Simulation summary

Crystal  Space group  System  Method  Remark  Result
rhombohedral Mg₃Au₂Ag₂  R3̄m  (0001) slab, thickness t = 13.4 Å  DFT (LDA)  doubtful  DOS within ~0.2 eV of EF 0.280 states/eV per atom
rhombohedral YHfN₂  R3̄m  (112̄0) slab, thickness t = 8.2 Å  DFT (r2SCAN)  -  DOS within ~0.2 eV of EF 0.441 states/eV per atom
rhombohedral TiNbMo₄Ru₂  R3̄m  (101̄0) slab, thickness t = 5.1 Å  hybrid DFT (HSE06)  -  DOS within ~0.2 eV of EF 0.819 states/eV per atom
tetragonal MnCo₅  P4/mmm  (110) slab, thickness t = 3.4 Å  DFT (r2SCAN)  -  DOS within ~0.2 eV of EF 0.647 states/eV per atom; spin polarisation near the Fermi level -66.59 %; maximum site-projected spin moment 4.023 Bohr magnetons
tetragonal V₅W₄Cr  P4/mmm  -  vdW-DF-cx  -  DOS within ~0.2 eV of EF 0.861 states/eV per atom
cubic Mn  Pm3̄n  -  SOGGA  -  DOS within ~0.2 eV of EF 1.692 states/eV per atom
LaYRhCu  -  (110) slab, roughly 10 angstroms thick  DFT (r2SCAN)  doubtful  DOS within ~0.2 eV of EF 0.807 states/eV per atom
rhombohedral Ti₄Ru  R3̄m  (112̄0) slab, thickness t = 8.8 Å  hybrid DFT (HSE06)  -  DOS within ~0.2 eV of EF 0.685 states/eV per atom
cubic ZrPtIn  F4̄3m  (110) slab, thickness t = 11.2 Å  hybrid DFT (HSE06)  -  DOS within ~0.2 eV of EF 0.696 states/eV per atom
hexagonal YPt₂Al  P6₃/mmc  (101̄0) slab, thickness t = 3.7 Å  DFT (r2SCAN)  -  DOS within ~0.2 eV of EF 0.512 states/eV per atom
cubic HfNbMn₂  Fm3̄m  (110) slab, thickness t = 4.3 Å  PBEsol+SOC  -  DOS within ~0.2 eV of EF 1.292 states/eV per atom; maximum site-projected spin moment 1.825 Bohr magnetons; largest orbital moment magnitude on any atom 0.022 Bohr magnetons
hexagonal LaAuGe  P6̄m2  -  r2SCAN+SOC  -  DOS within ~0.2 eV of EF 0.556 states/eV per atom; average Fermi velocity 3.123 10⁵ m/s
tetragonal CaTi₂Ga₄  I4/mmm  -  r2SCAN+SOC  -  DOS within ~0.2 eV of EF 0.781 states/eV per atom
Ni2CuAl2  R3m  (11-20) surface, 8.0 Å film  DFT (r2SCAN)  -  DOS within ~0.2 eV of EF 0.536 states/eV per atom
tetragonal Ni₇GaP₂  I4/mmm  -  hybrid DFT (HSE06)  -  DOS within ~0.2 eV of EF 0.276 states/eV per atom
tetragonal PtGaSi  P4/nmm  (100) slab, thickness t = 10.3 Å  DFT (r2SCAN)  doubtful  DOS within ~0.2 eV of EF 0.393 states/eV per atom
Fe2Ge  -  (10-10) film, about 11 Å thick  HSE12s  -  DOS within ~0.2 eV of EF 0.241 states/eV per atom; spin polarisation near the Fermi level 1.28 %; maximum site-projected spin moment 3.253 Bohr magnetons
rhombohedral MgRh₂Bi₄  R3̄m  (101̄1) slab, thickness t = 7.7 Å  DFT-PBEsol  -  DOS within ~0.2 eV of EF 0.713 states/eV per atom
YbAl₃  -  (311) slab, roughly 8 angstroms thick  hybrid DFT (HSE06)  -  DOS within ~0.2 eV of EF 0.378 states/eV per atom
WIr8  I4/mmm  -  DFT (LDA)  -  DOS within ~0.2 eV of EF 0.758 states/eV per atom
rhombohedral NiTe  R3m  two-dimensional (2D) nanosheet, layer count 3  mBEEF  -  DOS within ~0.2 eV of EF 0.683 states/eV per atom
AuSn5P4  I4/mmm  (100) surface, 7.8 Å film  rev-vdW-DF2  -  DOS within ~0.2 eV of EF 0.376 states/eV per atom
tetragonal CaNi₂Cu₄  I4/mmm  (101) slab, thickness t = 11.3 Å  DFT (LDA)  -  DOS within ~0.2 eV of EF 0.537 states/eV per atom
ScFe6Ge4  R-3m  (0001) surface, 19.6 Å film  r2SCAN+rVV10  not the ground state  DOS within ~0.2 eV of EF 0.483 states/eV per atom; spin polarisation near the Fermi level -6.66 %; maximum site-projected spin moment 2.905 Bohr magnetons